## reaction Ni(CH2CHCH2)(Cp)* → Ni(Cp)* + CH2CHCH2* on Si-terminated NiSi2(111) precovered with 5.2 CH2CHCH2 per nm², in-plane cell area 1.15 nm²
harmonic transition-state theory on r2SCAN+rVV10//rev-vdW-DF2 results
remark: the same calculation in rev-vdW-DF2 missed its lab check on clean surfaces' barriers; the barrier may be too high, as the path starts above the reactants' lowest state; counts from the reactant's rearranged layer; the top may be too high, as its layer is in a higher form than the reactant's; the search may have missed a lower arrangement of the layer; the path may rise further; a lower path may have been missed; only an estimate, as no saddle converged; may be too fast, as any rise to the separated fragments isn't counted
decadic logarithm of the reactive sticking coefficient at 300 °C in the absence of blocking by the layer: -34.0

## amorphous Si3N4 bearing 4.3 NH2 groups and 4.3 NH groups per square nanometer, C atom (in a molecule with no bond to the surface; bonded to 3 H and C) of intact adsorbed acetic acid, at a coverage of 0.86/nm²
PBEsol ΔSCF on r2SCAN+rVV10 geometries results
remark: not checked against measurements; one small patch, and a learned potential made the glass; the surface is metastable, as it has a lower form
C 1s core-electron binding energy shift (ΔCEBE) relative to C bound to 3 H and C in an isolated AcOH molecule: -2.19 eV

## antipolar Pbca phase of ZrO2 with Tb substituted on 12.5% of the cation sites and 3.12% of the O sites vacant for charge compensation, fully relaxed, single Zr28Tb4O62 SQS
HSE06 on r2SCAN+rVV10 geometries results
remark: not checked against measurements; a more distorted form of the stress-free polar phase is lower; 4f levels left out
highest occupied energy level vs. that of the polar Pca2_1 polymorph, aligned on the anions: -0.06 eV
E_CBM − E_CBM(polar Pca21 phase), aligned at the anions: 0.15 eV

## second transition state in the aqueous cleavage of the Si-Si bond of Si(SiH3)2(OH)-SiH3 (a cluster model of silicon) by OH⁻, 6 further explicit waters, etchant at 1 mol/L, associative path; at this point: Si-Si breaks
ωB97M-V/SMD//B3LYP-D4 results
Wiberg bond index (WBI) for the Si-Si bond to the departing group: 0.09
q_IAO(central Si): 1.02 e
IAO partial charge of the leaving silicon atom: -0.28 e

## gaseous ScCp2(SiH3), name: bis(cyclopentadienyl)(silyl)scandium
ωB97M-V//ωB97X-D3(BJ) results
remark: not checked against measurements
vertical ionization energy: 7.70 eV
AIE (cation rearranges): 7.05 eV
EA_vert: 0.46 eV
EA (adiabatic): 0.77 eV
anion VDE: 0.77 eV

## [Pt(C2H8N2)2]2+ (solvent: water), square planar, singlet, ligand bound by 4 amine N; ligand, in any protonation state: ethylenediamine
B3LYP-D4/C-PCM with no outer waters results
N–H distance for the bond involving the most positive hydrogen atom: 1.025 Å
vibrational zero-point energy: 615.1 kJ/mol
co-ordination number of the platinum centre: 4

## gaseous LaBr2, name: lanthanum dibromide
binary-encounter-Bethe (BEB) theory on G0W0 levels//ωB97X-D3(BJ) results
remark: not checked against measurements
electron-impact TICS at 8 eV: 0.713 Å²
electron-impact TICS at 10 eV: 1.34 Å²
electron-impact TICS at 12 eV: 3.12 Å²
electron-impact TICS at 15 eV: 6.27 Å²
electron-impact TICS at 20 eV: 9.92 Å²
electron-impact TICS at 30 eV: 13.7 Å²

## gaseous WMe6, name: hexamethyltungsten
binary-encounter-Bethe (BEB) theory on G0W0 levels//ωB97X-D3(BJ) results
remark: not checked against measurements
k_ion (Maxwellian electrons, kBT = 2 eV): 8.5e-16 m³/s
k_ion (Maxwellian electrons, kBT = 3 eV): 6.6e-15 m³/s
k_ion (Maxwellian electrons, kBT = 5 eV): 4.1e-14 m³/s
k_ion (Maxwellian electrons, kBT = 10 eV): 2e-13 m³/s

## reaction Sc(MeCp)3* → Sc(cyclo[C(CH2)CHCHCHCH])(MeCp)2* + H* on Sc/Si-terminated ScSi(010) (axes c < a < b)
RPBE//rev-vdW-DF2 results
remark: this method puts whole depositions too far uphill; an adsorbed state has a lower form, perhaps behind a barrier; an adsorbate's ring lies on the surface, and has nearly left its metal
surface reaction energy ΔE, each adsorbate in its own cell: -0.58 eV

## Al2SiO5 in non-crystalline form, reaction Al-O + NH3 → Al-NH2 + H-O of one molecule with one Al-O bond, one site chosen for a low-lying TS, d(Al–O) = 1.7 Å, ∠Al–O–Al = 126°, 4 O on the attacked Al, 2 Al on the leaving O
rev-vdW-DF2 on r2SCAN+rVV10 geometries results
remark: not checked against measurements; a learned potential made the glass; other bonds change too; the search is unsure in glasses with a metal
energy of the unreacted molecule adjacent to the bond vs. the isolated molecule and guest-free glass: -0.75 eV

## antipolar Pbca phase of ZrO2 with In substituted on 6.25% of the cation sites and 1.56% of the O sites vacant for charge compensation, polar-phase (111) in-plane lattice, ε∥ = +2%, this phase in its lowest-energy epitaxial orientation, single quasirandom Zr30In2O63 supercell
r²SCAN results
remark: not checked against measurements
pseudocubic short-axis length: 5.103 Å
middle pseudocubic lattice parameter: 5.163 Å
longest pseudocubic axis: 5.309 Å

## cubic diamond (carbon), substitutional indium impurity (In_C), charge +1, spin 1, about C3v symmetry, nucleus: C with 4 C at 1.51 to 1.55 Å, 2.27 Å from the atom with the most spin, mean of 3 alike
DD-PBE0 on HSE06 geometries results
¹³C Fermi contact term a: 9.28 MHz
dipolar part of the ¹³C hyperfine interaction, (A∥ − A_iso)/2: 2.31 MHz
Voronoi atomic spin population ρ: 0.032 electrons

## monoclinic zirconium(IV) oxide, strontium at the zirconium position (Sr_Zr), spin-polarized, total moment 1 μB at charge state -1 and 0 μB at charge state -2
HSE06 + one-dimensional multiphonon theory results
remark: one charge is never the lowest (negative U); the host also self-traps holes; from an extrapolated curve; near or past the s-wave limit, so it only shows fast capture; such values missed their lab check badly, and real capture can be far faster
direct non-radiative multiphonon capture cross-section for holes at 300 K, defect initially in charge state -2: 7.4e-14 cm²
direct non-radiative multiphonon capture cross-section for holes at 150 K, defect initially in charge state -2: 1.6e-13 cm²
direct non-radiative multiphonon capture cross-section for holes at 450 K, defect initially in charge state -2: 4.5e-14 cm²
nonradiative hole capture coefficient at 300 K, direct multiphonon emission, for a centre initially in charge state -2: 4.8e-07 cm³/s
activation energy of the hole capture cross section near 300 K for charge state -2: -0.03 eV

## amorphous InGaZnO4 with 6.9 OH/nm², band of the Al-O stretch of OH bonded to Al and In (mixed with the symmetric Al-C stretch of CH3 bonded to Al; 2 modes per cell) at the reacting site after the step O-H* + AlMe3 → O-AlMe2* + CH4, in-plane cell area of 1.2 nm²
GGA-PBEsol results
remark: not checked against measurements; one small patch, and a learned potential made the glass; the product may have lower forms
infrared intensity I⊥ (per cell, field perpendicular to the surface plane): 8.9 km/mol

## pristine (110) facet of Ta, ordered monolayer of the carboxylic acid C13H23F3O2 (R-COOH → RCOO* + ½ H2, R = 12,12,12-trifluorododecyl), areal density 3.72 nm⁻², 2-molecule supercell
rev-vdW-DF2 results
remark: not checked against measurements; a carboxylate has bent over, and binds through its carbon too
monolayer formation energy per molecule from the uncoated substrate and the vapor (negative values favorable): -4.48 eV
SAM formation energy per area vs the unfunctionalized surface and gas-phase precursor (favorable when negative): -16.7 eV/nm²

## Mn cluster with 4 atoms on Ti(0001), most stable configuration found, no reaction with the surface
r2SCAN+rVV10 results
remark: this method missed its lab check; rests on an intact structure that is metastable against reacting with the surface; the slab's magnetism may be an artefact; its magnetic state differs between methods
per-atom dissociation energy of the supported cluster into isolated adatoms: 0.12 eV
E_(N−1) + E1 − EN (adsorbed clusters and isolated adatom): 0.12 eV
average energy per atom needed to remove all atoms of the cluster from the surface to vacuum as free atoms: 3.21 eV
energy required to break up into separate 2- and 2-atom clusters on the surface: 0.23 eV

## 2H-MoS2 (P63/mmc), C on S's site next to Re on Mo's site, 2H polytype, at the measured lattice, charge -1, Cs symmetry, local vibrational mode: the 2nd highest of 3
r²SCAN results
wave number within the harmonic approximation: 600 cm⁻¹
harmonic vibrational wavenumber after ¹²C → ¹³C isotopic substitution of the defect's C: 578 cm⁻¹

## gaseous IrOBr2, name: dibromooxoiridium
G0W0@ωB97X-D3(BJ)//ωB97X-D3(BJ) results
remark: not checked against measurements
EB of occupied level 19 (numbered from the HOMO, degenerate levels grouped): 29.8 eV
EB of occupied level 20 (numbered from the HOMO, degenerate levels grouped): 30.7 eV

## cubic wolfram (W) (Pm-3n, #223), bromine interstitial (Br_i), ground-state site, Br–W coordination number 5, bromine uptake from HBr with H2 evolution
PBEsol on rescaled r2SCAN geometries results
remark: not checked against measurements
solution energy E_sol excluding zero-point energy: 8.95 eV
energy of dissolution (r2SCAN ZPVE included): 8.98 eV

## a single Co adatom at a B step (with a triangular microfacet) of Pd(111)
transition-state theory on PBEsol results
remark: the same calculation in r2SCAN+rVV10 missed its lab check on barriers; the adatom is metastable, as it's lower once it enters or rearranges the surface
hop-over (roll-over) step-descent rate per path at 25 °C: 2.7 s⁻¹
hop-over (roll-over) step-descent rate per path at 100 °C: 720 s⁻¹
hop-over (roll-over) step-descent rate per path at 250 °C: 410000 s⁻¹
hop-over (roll-over) step-descent rate per path at 400 °C: 1.4e+07 s⁻¹

## one P atom on a free-standing h-BN monolayer with a single-hexagon pore (six atoms removed), each of the 6 pore-edge atoms saturated by one H
r2SCAN+rVV10 results
remark: barely checked against measurements; a lower state that displaces an atom of the sheet isn't counted
atomic binding energy at the strongest binding site (free-atom reference, exothermic positive): 0.41 eV
ΔE vs a pristine-sheet adatom (deepest site): -0.27 eV

## a free-standing (001) film of 2 cation layers cut from antipolar orthorhombic (Pbca) HfO2, indexed on a 10.0 × 5.2 × 5.0 Å cell, bare
r2SCAN+rVV10 results
remark: not checked against measurements; the film left that phase as it relaxed, and what it became depends on the search
mean bond length of surface oxygen with 4 cation neighbours: 2.18 Å
mean QTAIM charge of surface O with 4 nearest-neighbour cations: -1.36 e

## bare (10-10) face of AlN, N atom (in C10H24N3W; bonded to C and W) of reacted W(NtBu)2(NMe2)2 (split into C10H24N3W (on Al and N) and C2H6N (on Al)), at a coverage of 0.59/nm²
r2SCAN on r2SCAN+rVV10 geometries results
remark: other products may be lower
net Bader charge of the nitrogen atom in the ground state: -1.13 e
Bader charge of N with the core hole (hole charge included): -1.06 e
Bader electrons gained by the adsorbate upon core-hole creation (overestimates the charge transfer): 0.37

## GaSb (F-43m), recoiling Sb atom, bonded to 4 Ga, 144-atom cell at 0 K, kicked about 3° off [100], 52° from pointing at a bonded neighbour, on a line that passes 2.0 Å from the Ga atom 4.7 Å ahead
r2SCAN molecular dynamics results
remark: not checked against measurements; the atoms were still rearranging at a trajectory's end
E_stored (relaxed defects, E_PKA = 13.1 eV): 1.41 eV